First-principles data

atomic Al adsorbed on Al/Co-terminated CoAl(110) precovered with 5.5 P per nm², slab cell with a surface area of 0.91 nm² / r2SCAN+rVV10//rev-vdW-DF2 (remark: the same calculation in rev-vdW-DF2 missed its lab check on clean surfaces; the slab's lower magnetic state isn't used) / formation energy with solid elemental Al as reference: -0.66 eV / shift in adsorption energy vs. the clean surface (positive if weaker): -0.11 eV
SiHI2 adsorbed on Si-terminated NiSi2(111) precovered with 5.2 CH2CHCH2 per nm², 1.15 nm² cell / RPBE//rev-vdW-DF2 (remark: the same calculation in rev-vdW-DF2 missed its lab check on clean surfaces; the layer rearranges into a higher form than its reference, and a lower one may exist; the layer has a lower arrangement that the search missed; the search may have missed a lower arrangement of the layer) / E_form (ref. HI(g), SiH4(g), H2(g)): 0.48 eV / shift in adsorption energy vs. the clean surface (positive if weaker): 2.01 eV
CH3O adsorbed on Rh(211) precovered with 1.7 hfac per nm², 1.78 nm² cell, hfac: hexafluoroacetylacetonate / r2SCAN+rVV10//rev-vdW-DF2 (remark: the same calculation in rev-vdW-DF2 missed its lab check on clean surfaces; the layer has a lower arrangement that the search missed; the search may have missed a lower arrangement of the layer; the slab's lower magnetic state isn't used) / E_form (ref. CH4(g), H2O(g), H2(g)): 0.38 eV
HCO adsorbed on Ru(0001) precovered with trimethylenemethane at 2.9 per nm², 1.02 nm² cell, tmm: trimethylenemethane / optB88-vdW//rev-vdW-DF2 (remark: the same calculation in rev-vdW-DF2 missed its lab check on clean surfaces; an adsorbed state may be short-lived) / E_form (ref. CH4(g), H2O(g), H2(g)): 1.43 eV / shift in adsorption energy vs. the clean surface (positive if weaker): 0.30 eV